PBE+D3(BJ) predicts that AuAgIn2 [Pmma] (remark: doubtful: it includes the strain energy of another functional's geometry) has a formation energy per atom of -0.06 eV per atom.

PBEsol+D3 predicts that a sheet of InTe has a formation energy per atom of -0.20 eV per atom.

PBEsol gives In$_{6}$AsPSb$_{4}$ [P3m1, no. 156] (superlattice, 2/2 stacking) a formation energy per atom of -0.08 eV per atom.

revPBE+D3(BJ) gives ordered Sn$_{0.5}$Ge$_{0.5}$SSe$_{0.75}$Te$_{0.25}$ [P3m1, no. 156] (superlattice, 2/2 stacking) (remark: doubtful: it includes the strain energy of another functional's geometry) a formation energy per atom of -0.32 eV per atom.

MACE-MPA-0 (machine-learned potential) gives NbAs [I4$_{1}$md, no. 109] a formation energy per atom of -0.65 eV per atom.

MACE-MPA-0 (machine-learned potential) gives ZrNbCN [P4mm] (4 + 4 superlattice) a formation energy per atom of -1.04 eV per atom.

SevenNet-l3i5 (machine-learned potential) predicts that BaP$_{2}$ [P6/mmm, no. 191] has a formation energy per atom of -0.69 eV per atom.

PBE predicts that Ga3As2Sb [I-4m2] has a formation energy per atom of -0.26 eV per atom.

WC gives Pb$_{2}$CGe [R3m, no. 160] a formation energy per atom of 1.04 eV per atom.

PBEsol gives FeTeS [Pmn2$_{1}$, no. 31] (remark: doubtful) a formation energy per atom of -0.36 eV per atom.

MACE-MPA-0 (machine-learned potential) gives ordered Ta$_{0.5}$Nb$_{0.5}$C [P$\bar{6}$m2, no. 187] a formation energy per atom of -0.44 eV per atom.

PBE gives GaAlSe3 [Cc] a formation energy per atom of -0.71 eV per atom.

SevenNet-0+D3(BJ) (machine-learned potential) predicts that an isolated sheet of AsSbSe$_{2}$Te has a formation energy per atom of -0.06 eV per atom.

PBE predicts that ordered Ba$_{0.5}$Sr$_{0.5}$PtP [P$\bar{3}$m1, no. 164] (remark: doubtful: it includes the strain energy of another functional's geometry) has a formation energy per atom of -1.04 eV per atom.

WC gives LaScLu2O6 [P3m1] (1 + 1 superlattice) (remark: doubtful: it includes the strain energy of another functional's geometry) a formation energy per atom of -3.52 eV per atom.

PBE gives HfZrGeSiO8 [P2] (2 + 2 superlattice) a formation energy per atom of -2.83 eV per atom.

r2SCAN gives PtNiZn$_{2}$ [Pmmm, no. 47] a formation energy per atom of -0.43 eV per atom.

PBEsol gives ordered CdMg$_{0.5}$Zn$_{0.5}$AsI [Pm, no. 6] (superlattice, 2/2 stacking) a formation energy per atom of -0.35 eV per atom.

PBE predicts that TaSF$_{2}$ [P4/mmm, no. 123] (remark: doubtful: it includes the strain energy of another functional's geometry) has a formation energy per atom of -2.00 eV per atom.

PET-MAD-S 1.6 (machine-learned potential) predicts that TiPdCdZn [Pmm2, no. 25] has a formation energy per atom of -0.23 eV per atom.

LAK gives Zn2SSe [P-4m2] (remark: doubtful: it includes the strain energy of another functional's geometry) a formation energy per atom of -0.99 eV per atom.

r2SCAN gives TiGeSi [F222] a formation energy per atom of -0.44 eV per atom.

r2SCAN predicts that AgCuNiIn [P4/mmm, no. 123] (superlattice, 2/2 stacking) has a formation energy per atom of 0.04 eV per atom.

PBE gives Mn$_{6}$ZnHgCN [P4/mmm, no. 123] (superlattice, 2/2 stacking) a formation energy per atom of -0.08 eV per atom.

PET-OMat-S (machine-learned potential) predicts that LaYNi$_{2}$C$_{4}$ [Pmm2, no. 25] (superlattice, 2/2 stacking) has a formation energy per atom of -0.34 eV per atom.

PBE predicts that Pb$_{2}$CSn [P6$_{3}$mc, no. 186] has a formation energy per atom of 0.83 eV per atom.

MACE-MPA-0 (machine-learned potential) predicts that GaAlO$_{3}$ [Cm, no. 8] has a formation energy per atom of -2.57 eV per atom.

PBEsol gives Hf$_{2}$CN [C2/m, no. 12] (remark: doubtful: it includes the strain energy of another functional's geometry) a formation energy per atom of -1.56 eV per atom.

r2SCAN predicts that Zn$_{6}$SSe$_{5}$ [Cm, no. 8] has a formation energy per atom of -0.87 eV per atom.

PBE gives IrPt$_{2}$Cu$_{3}$ [P3m1, no. 156] a formation energy per atom of 0.01 eV per atom.

LDA predicts that VSe$_{2}$ [P$\bar{3}$m1, no. 164] (remark: not the ground state; doubtful: it includes the strain energy of another functional's geometry) has a formation energy per atom of -0.73 eV per atom.

PET-OMat-S (machine-learned potential) predicts that TiNiCo2Si2 [P21/c] (2 + 2 superlattice) has a formation energy per atom of -0.59 eV per atom.